At the LAK level, a 2D sheet of Bi3SbSeSTe4 (remark: doubtful: it includes the strain energy of another functional's geometry) shows a mixing energy relative to isostructural Bi3SbSe2Te4 and Bi3SbS2Te4 sheets of 4.301 meV atom⁻¹.